Q: What does r2SCAN+rVV10 give for Be2(NH3)Te2 (Cmc21)?
A: The energy above the convex hull of competing phases is -27 meV atom⁻¹.

Task: estimate the r2SCAN result for Cs2InGaF6 (P1).
Answer: shear modulus of elasticity 6 GPa and Young's modulus 17 GPa

Task: estimate the r2SCAN result for Sr4Ce4O11(O2) (Pm).
Answer: mass density 5.66 g cm⁻³, energy above the convex hull of competing phases 43 meV atom⁻¹ and E_coh 6.11 eV per atom

Task: estimate the r2SCAN+D4 result for Al2ZrTe4 (P-3m1).
Answer: average volume per atom 30.5 Å^3/atom

Q: What does r2SCAN give for a (100) slab of Pb4Rh6O19 (I23)?
A: The E_surf is 0.73 J/m2.

Q: What does the study of a defect (r2SCAN+rVV10, against HSE06's band edges) give for a H interstitial in Hf2O2SeS (P4mm)?
A: The E_f(defect) at EF = (EV + EC)/2 for the most favorable chemical potentials is 2.18 eV.

Task: estimate the r2SCAN+rVV10 result for the (-111) surface of Zn12Sn5Si7N24 (P1) (remark: may be polar).
Answer: E_surf 2.10 J/m2

Task: estimate the r2SCAN+rVV10 result for Ba3BiO5 (P21/c).
Answer: mass density 6.66 g cm⁻³, energy above the convex hull of competing phases 27 meV atom⁻¹ and E_coh 4.98 eV per atom

Q: What does r2SCAN+rVV10 give for pyrochlore Sn2Ta2O7?
A: The bulk elastic modulus is 169 GPa.

Q: What does r2SCAN+rVV10 give for a (4-3-11) slab of CrB6O12 (R-3)?
A: The semi-local DFT ionization potential (IP) is 7.94 eV and the electron affinity at the semilocal level is 6.71 eV.

Q: What does r2SCAN give for La17ScRuZn17Si18 (Cm)?
A: The mass density is 5.67 g cm⁻³, the energy above the convex hull of competing phases is 43 meV atom⁻¹, the E_coh is 4.14 eV per atom and the N(EF) is 0.54 per eV per atom.

Task: estimate the G0W0@r2SCAN (with r2SCAN's spin-orbit coupling added) result for ScSnSbO6 (P42nm).
Answer: calculated lowest direct G₀W₀ quasiparticle gap including SOC 4.33 eV and smallest vertical gap minus band gap by single-shot GW including spin-orbit effects 0.00 eV